DFT results

Task: estimate the PBEsol result for the PbSbS2Br(100) surface (C2/m) (6.8 Å thick film).
Answer: computed lowest direct band-gap energy E_dir 0.582 eV

Q: What does LDA give for In2GaTe3 (Immm)?
A: The lowest optical phonon frequency at Γ (imaginary shown as negative) is 43.18 cm⁻¹.

Q: What does r2SCAN+D3(BJ)-ATM give for a sheet of PtSeTe (P3m1) (2 layers) (remark: doubtful)?
A: The work function Φ is 4.14 eV.

Task: estimate the SevenNet-0 (machine-learned potential) result for Mg4ZnCdO6 (C2/m).
Answer: GH 69.20 GPa, VRH-averaged elastic modulus E 179.6 GPa, maximum zone-centre phonon frequency ω_max of the modelled cell 549.1 cm⁻¹ and alloy formation enthalpy from the Immm parent compounds Mg2ZnO3 and Mg2CdO3 5.305 meV per atom

Q: What does PBE give for the Mg3NP(100) surface (Pnma) (5.9 Å thick film)?
A: The computed bandgap energy is 1.33 eV.

Q: What does r2SCAN+D3(BJ) give for NaAuCu2Hg2I8 (F222) (remark: doubtful: it includes the strain energy of another functional's geometry)?
A: The E_form is -0.57 eV atom⁻¹.

Task: estimate the PBE result for As_{Se} in bismuth oxyselenide (I4/mmm) (1 in every 5 substituted).
Answer: computed highest occupied to lowest unoccupied eigenvalue gap 0.000 eV

Q: What does PBEsol give for the zirconium oxysulfide(001) surface (P2_13) (8.5 Å thick film)?
A: The conduction band minimum below the vacuum level is 2.89 eV.